Simulation summary

Task: estimate the r2SCAN result for a (001)-oriented K2NiF4-type Ca₂SiO₄ surface [I4/mmm, #139] (11.6 Å slab).
Answer: surface energy 0.90 J/m^2

Task: estimate the evGW0@r2SCAN result for Sn₂Pt₂S₅Se₃ [Pm, #6].
Answer: calculated largest energy gap near the Fermi level 1.466 eV and calculated highest occupied to lowest unoccupied eigenvalue gap 1.466 eV

Q: What does PBEsol give for a (001)-oriented intermetallic Ni₂Cu surface [C2/c, #15] (4.0 Å slab)?
A: The work function Φ is 5.13 eV.

Task: estimate the PBEsol result for intermetallic TiWCrCo₅ [Amm2, #38].
Answer: magnetic moment per atom 0.18 μ_B/atom

Q: What does HSE06 give for an I_Se center in Cu₂CdSiS₂Se₂ [Fmm2, #42] (1/8 substitution)?
A: The calculated largest energy gap near the Fermi level is 1.571 eV and the calculated highest occupied to lowest unoccupied eigenvalue gap is 0.000 eV.

Q: What does SCAN+rVV10 give for a (100)-oriented Al₂BAs₃ surface [I-4m2, #119] (9.4 Å slab)?
A: The electron affinity (EA) is 4.88 eV.

Task: estimate the HSE06 result for a neutral F vacancy (site 3 of 3) in Zn3GeTe2F6 [C2] (36-atom cell).
Answer: calculated largest energy gap near the Fermi level 1.756 eV, calculated highest occupied to lowest unoccupied eigenvalue gap 1.756 eV, total spin moment per cell 1 Bohr magnetons and largest single-site spin moment (m_max) 0.182 Bohr magnetons

Q: What does PBEsol give for a (010)-oriented intermetallic MgLa₂Co₂ surface [Immm, #71] (8.6 Å slab)?
A: The calculated energy band gap is 0.00 eV.

Q: What does mBEEF give for a Cu_Ga center in intermetallic Sc₃NiGa₂Al₃ [P31m, #157] (1/6 substitution) (remark: doubtful: it includes the strain energy of another functional's geometry)?
A: The substitution energy E_sub is 0.69 eV.

Q: What does r2SCAN+D3(BJ) give for a sheet of HfSn2PtSe8 [Cm] (1 layer)?
A: The cleaving energy is 0.32 J/m^2.

Q: What does PBEsol give for a neutral H interstitial in Ta4Ru5Zn [P4/mmm] (40-atom cell)?
A: The average DOS within approximately ±0.4 eV of the Fermi level is 0.749 states/eV per atom.

Q: What does PBEsol give for intermetallic Fe₆PtPdNi₂ [P4mm, #99]?
A: The magnetic moment per atom is 1.82 μ_B/atom.

Q: What does r2SCAN give for a (001)-oriented surface of magnesium mercury oxide (MgHgO₂) [C2/c, #15] (8.0 Å slab)?
A: The calculated Eg^dir is 2.818 eV.

Task: estimate the PBEsol result for a (110)-oriented surface of palladium zinc antimonide (Pd₈Zn₂Sb) [C2/m, #12] (7.7 Å slab).
Answer: average DOS within approximately ±0.2 eV of the Fermi level 0.475 states/eV per atom

Q: What does HSE06 give for a Li_Pd center (14-fold site) in intermetallic Sc₄IrPd₃ [P4/mmm, #123] (1/12 substitution)?
A: The average DOS within approximately ±0.4 eV of the Fermi level is 0.460 states/eV per atom.

Q: What does PBEsol give for a (100)-oriented surface of copper oxide (Cu₂O) [Cmcm, #63] (7.4 Å slab)?
A: The surface energy is 0.35 J/m^2.

Q: What does r2SCAN+D3(BJ) give for a (100)-oriented MgZn₂S₂Se surface [Imm2, #44] (7.8 Å slab)?
A: The calculated energy band gap is 2.99 eV.

Task: estimate the r2SCAN result for a Bi_Sn center in intermetallic SrMgAlSn₂ [I-4m2, #119] (1/10 substitution).
Answer: substitution energy E_sub -0.10 eV

Q: What does PBEsol give for intermetallic YPtAg [P2₁/m, #11]?
A: The calculated energy band gap is 0.00 eV.

Q: What does HSE06 give for the (010) surface of Sr2ScBiO6 [P21/c] (5.8 Å film)?
A: The calculated Eg^dir is 3.064 eV.

Q: What does optB86b-vdW give for a neutral P_Ru center in filled skutterudite ThRu₄P₁₂ (pure-element reservoirs, 34-atom supercell) (remark: doubtful: it includes the strain energy of another functional's geometry)?
A: The defect formation energy is 4.53 eV.

Task: estimate the r2SCAN result for a (010)-oriented intermetallic RuNi₄ surface [Immm, #71] (5.3 Å slab).
Answer: average DOS within approximately ±0.2 eV of the Fermi level 1.250 states/eV per atom, spin polarization around the Fermi energy -48.54 % and largest single-site spin moment (m_max) 1.220 Bohr magnetons

Task: estimate the BEEF-vdW result for a Mg_V center in C15 TaV₂ (1/16 substitution).
Answer: average DOS within approximately ±0.4 eV of the Fermi level 1.173 states/eV per atom

Q: What does r2SCAN give for a slab cut parallel to the (010) plane of chromium oxide (Cr₂O₃) (ca. 8 Å thick, outermost chromium exchanged for manganese)?
A: The work function Φ is 4.55 eV.

Task: estimate the r2SCAN result for a neutral Mg_La center in intermetallic Mg₂LaAg [F-43m, #216] (64 atoms per supercell).
Answer: average DOS within approximately ±0.4 eV of the Fermi level 0.636 states/eV per atom

Q: What does HSE06 give for a (100)-oriented surface of strontium silver gallium germanide (SrAg₂GaGe) [I4mm, #107] (4.5 Å slab)?
A: The average DOS within approximately ±0.2 eV of the Fermi level is 0.389 states/eV per atom.

Task: estimate the r2SCAN result for a Sc_Hf center in hafnium titanium phosphide (HfTiP) [P31m, #157] (1/9 substitution).
Answer: average DOS within approximately ±0.4 eV of the Fermi level 0.733 states/eV per atom

Task: estimate the SOGGA result for a neutral V_As center (site 5 of 5) in In₇GaAs₅Sb₃ [Pm, #6] (32 atoms per supercell).
Answer: calculated highest occupied to lowest unoccupied eigenvalue gap 0.000 eV

Q: What does HSE06 give for Cd substituting for Mo in Mo [Im-3m] (1 in 32) (remark: doubtful)?
A: The average DOS within approximately ±0.4 eV of the Fermi level is 0.445 states/eV per atom.

Q: What does LDA give for In₅GaTeSe₅ [Cm, #8]?
A: The calculated energy band gap is 0.21 eV.

Q: What does r2SCAN+D3(BJ) give for niobium molybdenum vanadium sulfide (Nb₂MoVS₈) [P-6m2, #187]?
A: The average DOS within approximately ±0.4 eV of the Fermi level is 0.280 states/eV per atom, the spin polarization around the Fermi energy is -36.09 % and the largest single-site spin moment (m_max) is 1.003 Bohr magnetons.

Q: What does r2SCAN give for a (010)-oriented intermetallic NiCu₂Sn₄ surface [C2/m, #12] (4.1 Å slab)?
A: The average DOS within approximately ±0.2 eV of the Fermi level is 0.531 states/eV per atom.